Ir8Pt (I4/mmm), (101) surface, 3.5 Å film; hybrid DFT (HSE06) (remark: doubtful: it includes the strain energy of another functional's geometry); surface energy 2.9 J/m^2
rhombohedral BaBiO3, (11-20) surface, d_slab = 12.4 Å; hybrid DFT (HSE06); surface energy 0.5 J/m^2
Ti5MoMn6 (Immm), (001) surface, 6.2 Å film; DFT (r2SCAN) (remark: doubtful); surface energy 2.0 J/m^2
ZrTi2In5 (I4/mmm), (100) surface, d_slab = 4.3 Å; PET-OMat-S (machine-learned potential); surface energy 1.0 J/m^2